Calculations on a neutral B interstitial in Ru2CuAl3 (P4/nmm) (24-atom cell, from the pure elements) with GGA-PBEsol yield a formation energy E_f of 3.03 eV.
Calculations on a neutral Pd vacancy (site 1 of 3) in Sr2Pd4GeAs3 (P-4m2, tetragonal) (relative to the pure elements, supercell of 30 atoms) with MACE-MPA-0 (machine-learned potential) yield a formation energy E_f of 1.10 eV.
Calculations on neutral antisite Tl on the La sublattice in LaYTl2S4 (P2/m, monoclinic) (relative to the pure elements, supercell of 32 atoms) with r²SCAN yield a formation energy E_f of 6.11 eV.
With r²SCAN+SOC, we obtain for neutral antisite Au on the Pd sublattice in Pd2Au3In3 (P31m, trigonal) (relative to the pure elements, supercell of 24 atoms) a formation energy E_f of 0.95 eV.
Calculations on a neutral Ge-on-Si antisite (site 4 of 5) in GeSi2 (P-4m2) (48-atom cell, Si-rich) with PET-MAD-S 1.6 (machine-learned potential) yield a formation energy E_f of -0.02 eV.
Calculations on a neutral Au self-interstitial in Ca2Pt3AuGe4 (P-4m2, tetragonal) (relative to the pure elements, supercell of 30 atoms) with r²SCAN+SOC (remark: doubtful: it includes the strain energy of another functional's geometry) yield a formation energy E_f of 1.73 eV.
With HSE, we obtain for a neutral Zn vacancy (site 1 of 2) in BaSrZn2 (R3m, rhombohedral) (relative to the pure elements, supercell of 28 atoms) (remark: doubtful: it includes the strain energy of another functional's geometry) a formation energy E_f of 0.80 eV.
With PET-MAD-S 1.6 (machine-learned potential), we obtain for a neutral Ge vacancy (site 2 of 7) in Ge7Si4C (Cm, monoclinic) (relative to the pure elements, supercell of 36 atoms) a formation energy E_f of 2.15 eV.
With r²SCAN, we obtain for a neutral Zn vacancy in SrMg2Zn2 (I4/mmm, tetragonal) (relative to the pure elements, supercell of 25 atoms) a formation energy E_f of 0.84 eV.
With AM05, we obtain for a neutral S vacancy (site 1 of 2) in In2S3 (Fddd) (40-atom cell, S-rich) (remark: doubtful: it includes the strain energy of another functional's geometry) a formation energy E_f of 1.81 eV.
With MACE-MPA-0 (machine-learned potential), we obtain for a neutral Al vacancy (next to 8 Ru) in Ru2RhAl3 (P4/mmm, tetragonal) (relative to the pure elements, supercell of 24 atoms) a formation energy E_f of 4.06 eV.
With GGA-PBEsol, we obtain for a neutral S vacancy (site 6 of 6) in HgZnS2 (Pm, monoclinic) (relative to the pure elements, supercell of 24 atoms) a formation energy E_f of 1.92 eV.
With r²SCAN+SOC, we obtain for a neutral Ga vacancy (site 2 of 3) in YCu6Ga6 (C2/m, monoclinic) (relative to the pure elements, supercell of 26 atoms) (remark: doubtful: it includes the strain energy of another functional's geometry) a formation energy E_f of 1.44 eV.
With r²SCAN, we obtain for neutral antisite Sc on the Y sublattice (7-fold site) in La2Y2Sc2O9 (Cm, monoclinic) (relative to the pure elements, supercell of 30 atoms) (remark: doubtful: a reported test of magnetic order or of stability may not show what is said of it) a formation energy E_f of -0.20 eV.
Calculations on neutral antisite Ni on the Pt sublattice in La3Pt2NiIn3 (P31m, trigonal) (relative to the pure elements, supercell of 27 atoms) with rev-vdW-DF2 (remark: doubtful: it includes the strain energy of another functional's geometry) yield a formation energy E_f of 1.63 eV.
With r²SCAN+D3(BJ)-ATM, we obtain for a neutral O vacancy (site 2 of 3) in HfTiSi2O8 (C222, orthorhombic) (relative to the pure elements, supercell of 48 atoms) (remark: doubtful: the cell isn't fully relaxed) a formation energy E_f of 6.06 eV.